When Cl_O in amorphous In-Ga-Zn-O (In:Ga:Zn = 2:1:1) (O site originally coordinated by two Zn at 1.99 and 2.02 Å and two In at 2.15 and 2.17 Å) is calculated with DD-PBE0 (remark: a learned potential made the glass; not checked against measurements; one site in one model), the Fermi level, counted upwards from the conduction band minimum, at which the ion takes two electrons and parts into a neutral O vacancy and a distant ion (charge +1) is -0.15 eV.
When B occupying a lattice site of Si with additional H near the interface between a film of SiO2 and its Si(001) substrate (0.6 Å from interface 1 on the Si side) is calculated with DFT-HSE06 (remark: one site in one model), the total spin moment in charge state -1 is 1 Bohr magnetons and the largest Hirshfeld-projected spin on any one atom, an Si atom, charge state -1 is 0.22 Bohr magnetons.
When Os diffusion by exchange with a vacancy in Ni2Al3 (P-3m1) (substituting for Ni, as a complex with a vacant Ni site) is calculated with PBEsol on r²SCAN geometries (remark: the same calculation in r2SCAN missed its lab check), the E_a for diffusion at constant c_v is 2.81 eV.
When a Ga atom (bonded to 5 O; to 4 O without the defect; 3.95 Å from the defect) at an O vacancy (charge +2; the missing O was bonded to 3 Ga; nearest metals Ga at 2.2 Å, Ga at 2.3 Å, Ga at 2.4 Å, Ga at 2.9 Å and Ga at 3.3 Å) in Ga-Zn-O in the amorphous phase (Ga:Zn at. ratio 5:1) is calculated with LAK on r²SCAN geometries (remark: such values missed their lab check; a learned potential made the glass), the ⁷¹Ga quadrupole coupling constant (C_Q) is -15.2 MHz.
We ran LAK on r²SCAN geometries on a Zn atom (bonded to 4 O; 3.93 Å from the defect) at an O vacancy (charge +2; the missing O was bonded to 1 Ga and 3 Zn; nearest metals Ga at 1.8 Å, Zn at 2.2 Å, Zn at 2.3 Å, Zn at 2.3 Å and Zn at 3.1 Å) in Ga-Zn-O in the amorphous phase (Ga:Zn at. ratio 1:2) (remark: such values missed their lab check; a learned potential made the glass) and found that its zinc-67 quadrupolar coupling C_Q is 16.2 MHz.
We ran DFT-PBEsol on perovskite SrHfO3 with 1 Ge for Hf in 8 formula units (stress-free, space group P-1, pseudocubic axes a ≤ b ≤ c) (remark: the same calculation in r2SCAN+rVV10 missed its lab check; functionals give different space groups) and found that its frequency of the a-polarised soft phonon is 203 1/cm, its ω_soft (E ∥ b) is 194 1/cm, its wavenumber of the soft transverse optical phonon polarised along c is 201 1/cm, its fraction of the a-axis ionic permittivity due to the soft mode is 0.13, its relative weight of the soft mode in the phonon part of the permittivity (E ∥ b) is 0.13 and its fractional soft-mode contribution to ε_ion along c is 0.12.
When a knocked-on silicon atom in silicon carbide (P63mc) (4H polytype, one of its inequivalent sites, bonded to 4 C, 192-atom supercell, 0 K, PKA direction about 3° from [11-20] and 37° from pointing at a bonded neighbour, trajectory 0.2 Å off the Si atom 3.1 Å ahead) is calculated with r²SCAN molecular dynamics, the maximum excursion d_max of the primary knock-on atom (PKA) following a recoil of 35.7 eV is 2.40 Å, the maximum excursion d_max of the primary knock-on atom (PKA) following a recoil of 42.8 eV is 2.76 Å, the maximum excursion d_max of the primary knock-on atom (PKA) following a recoil of 51.4 eV is 3.47 Å, the maximum excursion d_max of the primary knock-on atom (PKA) following a recoil of 56.3 eV is 4.05 Å and the maximum excursion d_max of the primary knock-on atom (PKA) following a recoil of 61.6 eV is 3.87 Å.
We ran optB88-vdW//rev-vdW-DF2 on the decomposition of chemisorbed or physisorbed Hf(NH3)Cl to surface-bound Hf(NH2)Cl and H on Hf/N-terminated HfN(100) (remark: the same calculation in rev-vdW-DF2 missed its lab check; the barrier may be too low, as DFT didn't follow the whole path) and found that its activation energy from the adsorbed reactant is 0.30 eV.
When O-site C adjacent to interstitial Cu in quartz (silica) (P3221) (spin-polarized, total moment 1 μB at charge state +2 and 2 μB at charge state +1) is calculated with DD-r²SCAN (remark: may be a broken-symmetry spin state; the spin is unsure), the (2+/+) thermodynamic transition level above the valence band edge is 2.87 eV and the (2+/+) thermodynamic transition level below the conduction band edge is 7.71 eV.
When a Pca2_1 HfO2 (010) slab in vacuum (4 cation layers) (polar axis along c, 2 H2O adsorbed on each surface per 26 Å² cell) is calculated with r²SCAN+rVV10 (remark: not checked against measurements; the bare film is only metastable; sensitive to the arrangement of H), the ionization energy shift with respect to the bare film (referenced to the bulk band edge, average of both faces) is -0.59 eV.
When a C atom (bonded to 3 H and Al; C-Al 2.03 Å) of intact adsorbed Al2Me6 on hydroxylated α-Al2O3(0001) slab carrying 15.3 bridging OH groups per square nanometer of surface (coverage = 0.73/nm2) is calculated with HSE06 ΔSCF on r²SCAN+rVV10 geometries (remark: not checked against measurements; partly dissociated, with a bond stretched by over 18%), the core-level C 1s binding-energy shift (relative to C bonded to 3 H and Al in gaseous Al2Me6) is -1.29 eV.
We ran r²SCAN-D4/SMD//B3LYP-D4 on the cleavage of the Si(OH)F-Si backbond by NH2O⁻ in water on an edge of the H-capped Si10 cage model of Si(100) (with 3 extra explicit water molecules and 1 M etchant, via an associative route) (remark: this method missed its lab check) and found that its ΔG of the reactant complex vs. separated reactants (25 °C) is -35.8 kJ/mol, its ΔG_TS1 referenced to the separate reactants (Si–O bond making and H transfer, T = 25 °C) is -13.9 kJ/mol, its free energy of intermediate 1 (adduct) at 25 °C with respect to the separated reactants is -36.4 kJ/mol, its Gibbs free energy of TS2 (Si–Si bond cleavage) relative to the separated reactants at 25 °C is -17.8 kJ/mol, its relative free energy of the bond-cleaved second intermediate bearing a new group on its center (25 °C, sum of isolated reactants set to zero) is -30.6 kJ/mol and its Gibbs free energy of TS3 (H transfer) relative to the separated reactants at 25 °C is -36.5 kJ/mol.
When BF2* dissociation to BF* + F* at the (111) surface of platinum is calculated with RPBE//rev-vdW-DF2, the activation energy from the adsorbed reactant is 1.47 eV.
We ran DD-PBE0 on HSE06 geometries on Ga-site Au in monoclinic gallium(III) oxide (charge -1, spin 1/2, on the Ga site with 6 O at a mean 2.00 Å, about C1 symmetry, nucleus: Au with 5 O at 2.09 to 2.42 Å, part of the defect and with the most spin) and found that its local spin population from Voronoi analysis is 0.590 electrons.
We ran PBEsol on HSE06 geometries on an As antisite on the Ga site adjacent to a Ga vacancy defect in cubic gallium arsenide (charge -2, spin 1/2, about Cs symmetry, nucleus: Ga with 4 As at 2.44 to 2.49 Å, 10.07 Å from the atom with the most spin) (remark: rough, as it's sensitive to the k-mesh; the isotropic part lacks core polarization) and found that its A_iso(⁶⁹Ga) is 43.9 MHz and its ⁶⁹Ga anisotropic hyperfine parameter b (A∥ = a + 2b) is 2.10 MHz.
We ran HISS + transition-state theory with r²SCAN prefactors on an O vacancy occupied by two H in amorphous Ga-Zn oxide with Ga:Zn = 1:5 (mean value over the sites) (remark: a learned potential made the glass; not checked against measurements) and found that its lg(k/s⁻¹) for the lowest-barrier H jump from metal to metal at 100 °C in charge state 0 is 1.8, its lg(k/s⁻¹) for the lowest-barrier H jump from metal to metal at 250 °C in charge state 0 is 5.1 and its lg(k/s⁻¹) for the lowest-barrier H jump from metal to metal at 400 °C in charge state 0 is 7.0.